First-principles data

When BaMnFeP2 (space group I-4m2, no. 119) is calculated with BEEF-vdW (remark: doubtful: it includes the strain energy of another functional's geometry), the E_f is -0.8 eV per atom.

We ran PBEsol on YPd2Si2 (space group I4/mmm, no. 139) and found that its E_f is -1.0 eV per atom.

We ran PBEsol on SnGe2SiSe4S4 (space group P2, no. 3) and found that its E_f is -0.3 eV per atom.

We ran PBEsol on Y4Ga2O (space group P21/m) and found that its E_f is -1.2 eV per atom.

We ran r2SCAN on Cs2KMoBrCl5 (space group I4mm, no. 107) and found that its E_f is -1.9 eV per atom.

We ran MACE-MPA-0 (machine-learned potential) on Ba4Pt4In2SnPbGe8 (space group I4mm, no. 107) and found that its E_f is -0.6 eV per atom.

We ran PBEsol on YIrGe (space group Pnma, no. 62) and found that its E_f is -1.0 eV per atom.

When W4MoSi10 (space group C2/m, no. 12) is calculated with r2SCAN+rVV10 (remark: doubtful: it includes the strain energy of another functional's geometry), the E_f is -0.4 eV per atom.

We ran LDA on Hf2Co2Au (space group P4/mbm, no. 127) (remark: doubtful: it includes the strain energy of another functional's geometry) and found that its E_f is -0.5 eV per atom.

We ran PBEsol on PtAu15 (space group P-6m2, no. 187) and found that its E_f is 0.0 eV per atom.

When BaNiSi (space group P4/nmm, no. 129) is calculated with r2SCAN, the E_f is -0.5 eV per atom.

When In2SnGeO7 (space group Cm, no. 8) is calculated with MACE-MPA-0 (machine-learned potential), the E_f is -1.7 eV per atom.

When Hf4Nb2Al3C3 (space group C2/c) is calculated with SCAN+rVV10 (remark: doubtful: it includes the strain energy of another functional's geometry), the E_f is -0.7 eV per atom.

We ran PBEsol on Co4Ni3Pd (space group P-6m2, no. 187) and found that its E_f is 0.0 eV per atom.

We ran PET-MAD-S 1.6+D3(BJ) (machine-learned potential) on AlIn3Se10 (space group P1, no. 1) and found that its E_f is -0.5 eV per atom.

We ran r2SCAN on SrPdP (space group I41md) and found that its E_f is -1.1 eV per atom.